DFT results

crystal, space group, case, functional, remark, result
Ca3SiO, Imma, "S substituting for Si, 1 in 6", r2SCAN+rVV10+SOC, -, ΔE_sub -0.62 eV
La2Rh4InSn3, P-4m2, "neutral In-on-Sn antisite (5-fold site), 30-atom cell", r2SCAN+SOC, -, density of electronic states g(E) within roughly 0.4 eV on either side of the Fermi level 0.655 states/eV per atom
RhCuNi2Pd2, "I4mm, tetragonal", -, PBEsol, -, atomic volume 12.5 Å³ per atom
In6GaP4As3, "P1, triclinic", "neutral In-on-P antisite defect (site 3 of 4), simulation box of 28 atoms", HSE06, -, computed energy gap between occupied and unoccupied states 0.000 eV
ScInTe2, "R3m, rhombohedral", "As atom occupying a Te lattice site (site 1 of 2), 1 in every 14 substituted", PBEsol, -, ΔE_sub 0.68 eV
LaTiNi2Ge2, "P-3m1, trigonal", -, PBEsol, -, heat of formation -0.79 eV per atom
RuNi2Cu (11-20) surface, "P-6m2, hexagonal", 7.7 Å thick, PBEsol, -, mean nearest-neighbour distance 2.429 Å; separation of the film's two opposite outermost atomic planes 6.213 Å; minimum interatomic distance 2.397 Å
Ag2UF8, "I4/mmm, tetragonal", -, HSE06, -, heat of formation -2.60 eV per atom
CeTiGe, "P4/nmm, tetragonal", -, r²SCAN, doubtful: it includes the strain energy of another functional's geometry, heat of formation -0.66 eV per atom
RuNiAl2, P4/mmm, -, PBEsol, -, density of electronic states g(E) within roughly 0.4 eV on either side of the Fermi level 0.280 states/eV per atom
In2GaAl3Sb6, "Pm, monoclinic", "Ge atom occupying a Sb lattice site (site 4 of 6), 1 in every 24 substituted", r²SCAN, doubtful, ΔE_sub 0.87 eV
V4Mo3Co, P4/mmm, "Hf substituting for Mo (8-fold site), 1 in 12", PBEsol, -, density of electronic states g(E) within roughly 0.4 eV on either side of the Fermi level 0.997 states/eV per atom; spin polarization near the Fermi level 7.03 %; maximum site-projected spin moment 0.857 μB
TaNb4Cu4Si4, "I4/m, tetragonal", "neutral vacant Cu site, simulation box of 26 atoms", PBEsol, -, density of electronic states g(E) within roughly 0.4 eV on either side of the Fermi level 0.362 states/eV per atom
MgCrF6, P312, "neutral F vacancy, 24-atom cell", PBEsol, -, density of electronic states g(E) within roughly 0.4 eV on either side of the Fermi level 0.501 states/eV per atom; spin polarization near the Fermi level 100 %; total magnetic moment per cell 7 μB; maximum site-projected spin moment 2.025 μB
VCr4Al, "F-43m, cubic", "neutral vacant vanadium site, relative to the pure elements, supercell of 24 atoms", PBEsol, -, E_form 4.86 eV
ordered In0.5Ga0.5Cl3, -, two-dimensional (2D) nanosheet, HSE06, doubtful: the cell and its end members may not have kept one structure, E_mix (reference: InCl3 and GaCl3 sheets of the same type) 4.546 meV per atom